Computed values

At the r2SCAN+rVV10 level, LaSbS3 in P21/c shows a DOS effective mass m*_DOS (holes) of 0.78 m0, an effective DOS Nv (T = 300 K) of 1.7e+19 cm^-3 and an E(VB) − E(VB−1) of 0.43 eV.
According to r2SCAN+rVV10, ZnCd3Se4 in P-43m, No. 215 has a CBM effective mass of 0.11 m0.
At the r2SCAN+rVV10 level, MoW3Te2Se6 in P-6m2, No. 187 shows a CBM effective mass of 0.77 m0.
According to r2SCAN meta-GGA, AlW2V2 in C2/m, No. 12 (remark: metallic, and in good metals electrons carry most of the heat) has a B/G of 1.97, a longitudinal wave speed cL of 5.48 km s⁻¹, a transverse sound velocity of 3.02 km s⁻¹, a mean sound velocity vm of 3.36 km s⁻¹, a θD of 408 K and a minimum phonon thermal conductivity of 1.1 W/m·K.
According to r2SCAN meta-GGA, Ni2MnMg2 in Immm, No. 71 has a plasma energy of 4.98 eV, a square root of the mean-square Fermi velocity of 5.72 ×10⁵ m/s, a ρ0λ product of 12.5 ×10⁻¹⁶ Ω m², a lowest free-carrier plasma energy of 4.74 eV, a largest principal plasma frequency of 5.17 eV and a ρ0λ along the best axis of 10.7 ×10⁻¹⁶ Ω m².
According to r2SCAN meta-GGA, Ta3Zr in Cmmm, No. 65 has a wavelength at the reflectance minimum of 520 nm and a dip reflectivity R_dip of 38 %.
At the r2SCAN meta-GGA level, Dy2O2S in P-3m1 shows an absolute value of eQV_zz/h at the sulfur nucleus of 2.74 MHz and a max. NQR freq. (S) of 1.37 MHz.
At the r2SCAN meta-GGA level, Sc4TeS2 in Cmcm, No. 63 shows a ρλ along the worst axis of 39.6 ×10⁻¹⁶ Ω m².
At the r2SCAN meta-GGA level, Rb2GeTe3O12 in R-3m, No. 166 shows an E(VB) − E(VB−1) of 0.07 eV.
According to r2SCAN meta-GGA, AlZr6O in R-3, No. 148 has an elastic modulus c11 of 177 GPa, an elastic modulus c12 of 79.9 GPa, an elastic modulus c13 of 74.0 GPa, an elastic modulus c33 of 215 GPa, an elastic modulus c44 of 37.5 GPa and an elastic modulus c14 of 7.0 GPa.
According to r2SCAN+rVV10, C8H7NS in P21 has a CBM effective mass of 2.50 m0.
According to r2SCAN+rVV10 shifted to the HSE06 gap, KTl2UBr8 in P2/m has a static index of refraction (electronic only) of 2.03, an electronic part of the relative permittivity (εel) of 4.12, an optical constant n at 589 nm of 2.22, a birefringence in the long-wavelength limit of 0.129, a birefringence value (Δn) at λ = 589 nm of 0.114 and an absorption threshold for vertical transitions at α = 1 μm⁻¹ of 1.61 eV.